Calculated properties

crystal & space group & case & functional & remark & result \\
\hline
4H-SiC & P63mc & Ti on Si's site, 4H polytype, quasi-cubic (k) Si site, neutral, 1e20 defects/cm³ & HSE06 (partly with r²SCAN force constants) + T-matrix and Boltzmann transport & the same calculation in r2SCAN missed its lab check; from a small supercell, whose images affect the defect strongly & average defect scattering rate of 2 THz phonons from mass contrast alone 0.037 ns⁻¹; average defect scattering rate of 3 THz phonons from mass contrast alone 0.21 ns⁻¹; average defect scattering rate of 4 THz phonons from mass contrast alone 0.80 ns⁻¹; average defect scattering rate of 6 THz phonons from mass contrast alone 7.5 ns⁻¹; average defect scattering rate of 8 THz phonons from mass contrast alone 57 ns⁻¹; average defect scattering rate of 12 THz phonons from mass contrast alone 33 ns⁻¹ \\
Ge & - & substitutional Si (Si$_{Ge}$), with 1 × 10²⁰ cm⁻³ of charge-neutral defects & HSE06 (partly with r²SCAN force constants) + T-matrix and Boltzmann transport & the same calculation in r2SCAN missed its lab check & average defect scattering rate of 0.5 THz phonons from mass contrast alone 0.0039 ns⁻¹; average defect scattering rate of 1 THz phonons from mass contrast alone 0.064 ns⁻¹; average defect scattering rate of 1.5 THz phonons from mass contrast alone 0.38 ns⁻¹; average defect scattering rate of 2 THz phonons from mass contrast alone 2.4 ns⁻¹; average defect scattering rate of 3 THz phonons from mass contrast alone 15 ns⁻¹; average defect scattering rate of 4 THz phonons from mass contrast alone 21 ns⁻¹ \\
α-Al$_2$O$_3$ & No. 167 & Si substitutional on Al (Si$_{Al}$), charge -1, defect conc. 1E20 cm-3, w/o free-carrier scattering & HSE06 (partly with r²SCAN force constants) + T-matrix and Boltzmann transport & the same calculation in r2SCAN missed its lab check on dopants that give free carriers & average defect scattering rate of 2 THz phonons from mass contrast alone 0.00012 ns⁻¹; average defect scattering rate of 3 THz phonons from mass contrast alone 0.00068 ns⁻¹; average defect scattering rate of 4 THz phonons from mass contrast alone 0.0024 ns⁻¹; average defect scattering rate of 6 THz phonons from mass contrast alone 0.020 ns⁻¹; average defect scattering rate of 8 THz phonons from mass contrast alone 0.13 ns⁻¹; average defect scattering rate of 12 THz phonons from mass contrast alone 0.19 ns⁻¹ \\
In1 P1 & - & Mn substitutional on In (Mn$_{In}$), defect density 1e20 cm-3, -1 charge state, 5 unpaired spins, electron-phonon scattering not included & r²SCAN + T-matrix and Boltzmann transport & this method missed its lab check on dopants that give free carriers; leaves out scattering by the defect's spin or reorientation; the change in the bonds probably reaches beyond the atoms calculated & average defect scattering rate of 0.5 THz phonons from mass contrast alone 0.014 ns⁻¹; average defect scattering rate of 1 THz phonons from mass contrast alone 0.27 ns⁻¹; average defect scattering rate of 1.5 THz phonons from mass contrast alone 2.1 ns⁻¹; average defect scattering rate of 2 THz phonons from mass contrast alone 13 ns⁻¹; average defect scattering rate of 3 THz phonons from mass contrast alone 59 ns⁻¹ \\
wurtzite ZnO & P63mc & La on Zn's site, charge +1, no free-carrier scattering, 1e20 defects/cm³ & HSE06 (partly with r²SCAN force constants) + T-matrix and Boltzmann transport & the same calculation in r2SCAN missed its lab check on dopants that give free carriers & average defect scattering rate of 1.5 THz phonons from mass contrast alone 1.7 ns⁻¹; average defect scattering rate of 2 THz phonons from mass contrast alone 9.6 ns⁻¹; average defect scattering rate of 3 THz phonons from mass contrast alone 36 ns⁻¹; average defect scattering rate of 4 THz phonons from mass contrast alone 24 ns⁻¹ \\
rutile SnO2 & P42/mnm & Nb on Sn's site, charge +1, no free-carrier scattering, 1e20 defects/cm³ & PBEsol (partly with r²SCAN force constants) + T-matrix and Boltzmann transport & the same calculation in r2SCAN missed its lab check on dopants that give free carriers; the change in the bonds probably reaches beyond the atoms calculated & average defect scattering rate of 1.5 THz phonons from mass contrast alone 0.047 ns⁻¹; average defect scattering rate of 2 THz phonons from mass contrast alone 0.18 ns⁻¹; average defect scattering rate of 3 THz phonons from mass contrast alone 2.0 ns⁻¹; average defect scattering rate of 4 THz phonons from mass contrast alone 6.0 ns⁻¹; average defect scattering rate of 6 THz phonons from mass contrast alone 5.2 ns⁻¹; average defect scattering rate of 8 THz phonons from mass contrast alone 7.9 ns⁻¹ \\
zinc-blende GaAs & F-43m & Hf on Ga's site, charge +1, no free-carrier scattering, 1e20 defects/cm³ & HSE06 (partly with r²SCAN force constants) + T-matrix and Boltzmann transport & the same calculation in r2SCAN missed its lab check on dopants that give free carriers; from a small supercell, whose images affect the defect strongly & average defect scattering rate of 0.5 THz phonons from mass contrast alone 0.028 ns⁻¹; average defect scattering rate of 1 THz phonons from mass contrast alone 0.70 ns⁻¹; average defect scattering rate of 1.5 THz phonons from mass contrast alone 12 ns⁻¹; average defect scattering rate of 2 THz phonons from mass contrast alone 63 ns⁻¹; average defect scattering rate of 3 THz phonons from mass contrast alone 22 ns⁻¹; average defect scattering rate of 4 THz phonons from mass contrast alone 6.5 ns⁻¹ \\
zinc-blende BAs & - & Sb substitutional on B (Sb$_{B}$), with 1 × 10²⁰ cm⁻³ of charge-neutral defects & r²SCAN + T-matrix and Boltzmann transport & this method missed its lab check; rough, as its electronic state depends on the k-points; rough, as an atom is too loosely held to be harmonic & average defect scattering rate of 1.5 THz phonons from mass contrast alone 0.64 ns⁻¹; average defect scattering rate of 2 THz phonons from mass contrast alone 2.7 ns⁻¹; average defect scattering rate of 3 THz phonons from mass contrast alone 39 ns⁻¹; average defect scattering rate of 4 THz phonons from mass contrast alone 130 ns⁻¹; average defect scattering rate of 6 THz phonons from mass contrast alone 36 ns⁻¹; average defect scattering rate of 8 THz phonons from mass contrast alone 52 ns⁻¹ \\
B3 AlP & - & Si substitutional on Al (Si$_{Al}$), charge +1, defect conc. 1E20 cm-3, w/o free-carrier scattering & PBEsol (partly with r²SCAN force constants) + T-matrix and Boltzmann transport & the same calculation in r2SCAN missed its lab check on dopants that give free carriers & average defect scattering rate of 1 THz phonons from mass contrast alone 7.1e-05 ns⁻¹; average defect scattering rate of 1.5 THz phonons from mass contrast alone 0.00041 ns⁻¹; average defect scattering rate of 2 THz phonons from mass contrast alone 0.0016 ns⁻¹; average defect scattering rate of 3 THz phonons from mass contrast alone 0.020 ns⁻¹; average defect scattering rate of 4 THz phonons from mass contrast alone 0.095 ns⁻¹; average defect scattering rate of 6 THz phonons from mass contrast alone 0.10 ns⁻¹ \\
Ga1 N1 & - & Bi substitutional on Ga (Bi$_{Ga}$), with 1 × 10²⁰ cm⁻³ of charge-neutral defects & r²SCAN + T-matrix and Boltzmann transport & this method missed its lab check & average defect scattering rate of 1 THz phonons from mass contrast alone 0.21 ns⁻¹; average defect scattering rate of 1.5 THz phonons from mass contrast alone 1.4 ns⁻¹; average defect scattering rate of 2 THz phonons from mass contrast alone 6.7 ns⁻¹; average defect scattering rate of 3 THz phonons from mass contrast alone 140 ns⁻¹; average defect scattering rate of 4 THz phonons from mass contrast alone 69 ns⁻¹; average defect scattering rate of 6 THz phonons from mass contrast alone 34 ns⁻¹ \\
Ga1 In1 O4 Zn1 & No. 160 & W substitutional on In (W$_{In}$), ordered structure, +3 charge state, defect concentration 1×10²⁰ cm⁻³, electron-phonon scattering neglected & PBEsol (partly with r²SCAN force constants) + T-matrix and Boltzmann transport & the same calculation in r2SCAN missed its lab check on dopants that give free carriers; the change in the bonds probably reaches beyond the atoms calculated; the real, disordered material conducts heat much less well & average defect scattering rate of 0.5 THz phonons from mass contrast alone 0.0062 ns⁻¹; average defect scattering rate of 1 THz phonons from mass contrast alone 0.11 ns⁻¹; average defect scattering rate of 1.5 THz phonons from mass contrast alone 0.81 ns⁻¹; average defect scattering rate of 2 THz phonons from mass contrast alone 11 ns⁻¹; average defect scattering rate of 3 THz phonons from mass contrast alone 16 ns⁻¹; average defect scattering rate of 4 THz phonons from mass contrast alone 21 ns⁻¹ \\
beta-Si$_3$N$_4$ & No. 176 & vanadium substitutional on Si, defect density 1e20 cm-3, -1 charge state, 2 unpaired spins, electron-phonon scattering not included & r²SCAN + T-matrix and Boltzmann transport & this method missed its lab check on dopants that give free carriers; leaves out scattering by the defect's spin or reorientation; this method makes the pure crystal's conductivity far too high & average defect scattering rate of 2 THz phonons from mass contrast alone 0.091 ns⁻¹; average defect scattering rate of 3 THz phonons from mass contrast alone 0.68 ns⁻¹; average defect scattering rate of 4 THz phonons from mass contrast alone 1.9 ns⁻¹; average defect scattering rate of 6 THz phonons from mass contrast alone 18 ns⁻¹; average defect scattering rate of 8 THz phonons from mass contrast alone 35 ns⁻¹; average defect scattering rate of 12 THz phonons from mass contrast alone 28 ns⁻¹ \\
bixbyite In$_2$O$_3$ & No. 206 & Cu substitutional on In (Cu$_{In}$), indium site of point symmetry S$_6$, charge-neutral, total spin moment 2 μ$_B$ per defect, defect density 1e20 cm⁻³ & r²SCAN + T-matrix and Boltzmann transport & this method missed its lab check; leaves out scattering by the defect's spin or reorientation & average defect scattering rate of 0.5 THz phonons from mass contrast alone 0.0031 ns⁻¹; average defect scattering rate of 1 THz phonons from mass contrast alone 0.048 ns⁻¹; average defect scattering rate of 1.5 THz phonons from mass contrast alone 0.24 ns⁻¹; average defect scattering rate of 2 THz phonons from mass contrast alone 0.84 ns⁻¹; average defect scattering rate of 3 THz phonons from mass contrast alone 8.7 ns⁻¹; average defect scattering rate of 4 THz phonons from mass contrast alone 20 ns⁻¹ \\
MgO & Fm-3m & N on O's site, neutral, 1 unpaired electron, 1e20 defects/cm³ & PBEsol (partly with r²SCAN force constants) + T-matrix and Boltzmann transport & the same calculation in r2SCAN missed its lab check; leaves out scattering by the defect's spin or reorientation; the change in the bonds probably reaches beyond the atoms calculated; sensitive to a small gap between the defect's levels & average defect scattering rate of 2 THz phonons from mass contrast alone 0.00060 ns⁻¹; average defect scattering rate of 3 THz phonons from mass contrast alone 0.0029 ns⁻¹; average defect scattering rate of 4 THz phonons from mass contrast alone 0.0087 ns⁻¹; average defect scattering rate of 6 THz phonons from mass contrast alone 0.037 ns⁻¹; average defect scattering rate of 8 THz phonons from mass contrast alone 0.057 ns⁻¹; average defect scattering rate of 12 THz phonons from mass contrast alone 3.9 ns⁻¹ \\
As1 In1 & - & Ge substitutional on In (Ge$_{In}$), charge +1, defect conc. 1E20 cm-3, w/o free-carrier scattering & PBEsol (partly with r²SCAN force constants) + T-matrix and Boltzmann transport & the same calculation in r2SCAN missed its lab check on dopants that give free carriers; the host's gap nearly or wholly closes in this functional & average defect scattering rate of 0.5 THz phonons from mass contrast alone 0.010 ns⁻¹; average defect scattering rate of 1 THz phonons from mass contrast alone 0.30 ns⁻¹; average defect scattering rate of 1.5 THz phonons from mass contrast alone 6.3 ns⁻¹; average defect scattering rate of 2 THz phonons from mass contrast alone 11 ns⁻¹ \\
Al1 As1 & - & P substitutional on As (P$_{As}$), with 1 × 10²⁰ cm⁻³ of charge-neutral defects & HSE06 (partly with r²SCAN force constants) + T-matrix and Boltzmann transport & the same calculation in r2SCAN missed its lab check & average defect scattering rate of 0.5 THz phonons from mass contrast alone 0.0053 ns⁻¹; average defect scattering rate of 1 THz phonons from mass contrast alone 0.089 ns⁻¹; average defect scattering rate of 1.5 THz phonons from mass contrast alone 0.48 ns⁻¹; average defect scattering rate of 2 THz phonons from mass contrast alone 1.8 ns⁻¹; average defect scattering rate of 3 THz phonons from mass contrast alone 15 ns⁻¹; average defect scattering rate of 4 THz phonons from mass contrast alone 41 ns⁻¹ \\
C & Fd-3m & Ti on C's site, neutral, 1e20 defects/cm³ & PBEsol (partly with r²SCAN force constants) + T-matrix and Boltzmann transport & the same calculation in r2SCAN missed its lab check; from a small supercell, whose images affect the defect strongly & average defect scattering rate of 4 THz phonons from mass contrast alone 0.49 ns⁻¹; average defect scattering rate of 6 THz phonons from mass contrast alone 3.4 ns⁻¹; average defect scattering rate of 8 THz phonons from mass contrast alone 19 ns⁻¹; average defect scattering rate of 12 THz phonons from mass contrast alone 310 ns⁻¹; average defect scattering rate of 16 THz phonons from mass contrast alone 94 ns⁻¹; average defect scattering rate of 24 THz phonons from mass contrast alone 74 ns⁻¹ \\
corundum-type Ga$_2$O$_3$ & - & Fe substitutional on Ga (Fe$_{Ga}$), 1×10^20 uncharged defects per cm³, each with 5 unpaired electrons & HSE06 (partly with r²SCAN force constants) + T-matrix and Boltzmann transport & the same calculation in r2SCAN missed its lab check; leaves out scattering by the defect's spin or reorientation & average defect scattering rate of 1.5 THz phonons from mass contrast alone 0.010 ns⁻¹; average defect scattering rate of 2 THz phonons from mass contrast alone 0.035 ns⁻¹; average defect scattering rate of 3 THz phonons from mass contrast alone 0.24 ns⁻¹; average defect scattering rate of 4 THz phonons from mass contrast alone 1.5 ns⁻¹; average defect scattering rate of 6 THz phonons from mass contrast alone 4.2 ns⁻¹; average defect scattering rate of 8 THz phonons from mass contrast alone 6.0 ns⁻¹ \\
Al1 N1 & - & Fe substitutional on Al (Fe$_{Al}$), 1×10^20 uncharged defects per cm³, each with 5 unpaired electrons & PBEsol (partly with r²SCAN force constants) + T-matrix and Boltzmann transport & the same calculation in r2SCAN missed its lab check; leaves out scattering by the defect's spin or reorientation & average defect scattering rate of 2 THz phonons from mass contrast alone 0.17 ns⁻¹; average defect scattering rate of 3 THz phonons from mass contrast alone 1.1 ns⁻¹; average defect scattering rate of 4 THz phonons from mass contrast alone 4.7 ns⁻¹; average defect scattering rate of 6 THz phonons from mass contrast alone 69 ns⁻¹; average defect scattering rate of 8 THz phonons from mass contrast alone 47 ns⁻¹; average defect scattering rate of 12 THz phonons from mass contrast alone 37 ns⁻¹ \\
zinc-blende GeSi & - & C substitutional on Ge (C$_{Ge}$), ordered structure, neutral charge state, defect concentration 1×10²⁰ cm⁻³ & r²SCAN + T-matrix and Boltzmann transport & this method missed its lab check; the real, disordered material conducts heat much less well & average defect scattering rate of 0.5 THz phonons from mass contrast alone 0.0066 ns⁻¹; average defect scattering rate of 1 THz phonons from mass contrast alone 0.10 ns⁻¹; average defect scattering rate of 1.5 THz phonons from mass contrast alone 0.53 ns⁻¹; average defect scattering rate of 2 THz phonons from mass contrast alone 1.8 ns⁻¹; average defect scattering rate of 3 THz phonons from mass contrast alone 14 ns⁻¹; average defect scattering rate of 4 THz phonons from mass contrast alone 57 ns⁻¹ \\
bromellite (BeO) & - & N substitutional on O (N$_{O}$), charge -1, defect conc. 1E20 cm-3, w/o free-carrier scattering & PBEsol (partly with r²SCAN force constants) + T-matrix and Boltzmann transport & the same calculation in r2SCAN missed its lab check on dopants that give free carriers; the change in the bonds probably reaches beyond the atoms calculated & average defect scattering rate of 3 THz phonons from mass contrast alone 0.0025 ns⁻¹; average defect scattering rate of 4 THz phonons from mass contrast alone 0.0081 ns⁻¹; average defect scattering rate of 6 THz phonons from mass contrast alone 0.043 ns⁻¹; average defect scattering rate of 8 THz phonons from mass contrast alone 0.16 ns⁻¹; average defect scattering rate of 12 THz phonons from mass contrast alone 1.3 ns⁻¹; average defect scattering rate of 16 THz phonons from mass contrast alone 1.8 ns⁻¹ \\
BN & F-43m & In on B's site, neutral, 1e20 defects/cm³ & HSE06 (partly with r²SCAN force constants) + T-matrix and Boltzmann transport & the same calculation in r2SCAN missed its lab check; from a small supercell, whose images affect the defect strongly & average defect scattering rate of 3 THz phonons from mass contrast alone 2.2 ns⁻¹; average defect scattering rate of 4 THz phonons from mass contrast alone 11 ns⁻¹; average defect scattering rate of 6 THz phonons from mass contrast alone 400 ns⁻¹; average defect scattering rate of 8 THz phonons from mass contrast alone 340 ns⁻¹; average defect scattering rate of 12 THz phonons from mass contrast alone 71 ns⁻¹; average defect scattering rate of 16 THz phonons from mass contrast alone 59 ns⁻¹ \\
zinc-blende BP & - & Ru substitutional on B (Ru$_{B}$), charge +1, defect conc. 1E20 cm-3, w/o free-carrier scattering & r²SCAN + T-matrix and Boltzmann transport & this method missed its lab check on dopants that give free carriers & average defect scattering rate of 1.5 THz phonons from mass contrast alone 0.34 ns⁻¹; average defect scattering rate of 2 THz phonons from mass contrast alone 1.3 ns⁻¹; average defect scattering rate of 3 THz phonons from mass contrast alone 11 ns⁻¹; average defect scattering rate of 4 THz phonons from mass contrast alone 110 ns⁻¹; average defect scattering rate of 6 THz phonons from mass contrast alone 170 ns⁻¹; average defect scattering rate of 8 THz phonons from mass contrast alone 79 ns⁻¹ \\
monoclinic HfO$_2$ & No. 14 & F substitutional on O (F$_{O}$), O site with CN = 3, q = +1, defect conc. 1E20/cm3, excl. free-carrier scattering & r²SCAN + T-matrix and Boltzmann transport & this method missed its lab check on dopants that give free carriers; the host's anharmonic force constants fit less well than usual & average defect scattering rate of 1.5 THz phonons from mass contrast alone 0.00035 ns⁻¹; average defect scattering rate of 2 THz phonons from mass contrast alone 0.0011 ns⁻¹; average defect scattering rate of 3 THz phonons from mass contrast alone 0.0061 ns⁻¹; average defect scattering rate of 4 THz phonons from mass contrast alone 0.045 ns⁻¹; average defect scattering rate of 6 THz phonons from mass contrast alone 0.78 ns⁻¹; average defect scattering rate of 8 THz phonons from mass contrast alone 9.3 ns⁻¹ \\
rutile GeO$_2$ & - & N substitutional on O (N$_{O}$), neutral charge state, 1 unpaired electron, defect concentration 1 × 10²⁰ cm⁻³ & PBEsol (partly with r²SCAN force constants) + T-matrix and Boltzmann transport & the same calculation in r2SCAN missed its lab check; leaves out scattering by the defect's spin or reorientation & average defect scattering rate of 1.5 THz phonons from mass contrast alone 0.00014 ns⁻¹; average defect scattering rate of 2 THz phonons from mass contrast alone 0.00043 ns⁻¹; average defect scattering rate of 3 THz phonons from mass contrast alone 0.0019 ns⁻¹; average defect scattering rate of 4 THz phonons from mass contrast alone 0.0053 ns⁻¹; average defect scattering rate of 6 THz phonons from mass contrast alone 0.083 ns⁻¹; average defect scattering rate of 8 THz phonons from mass contrast alone 0.58 ns⁻¹ \\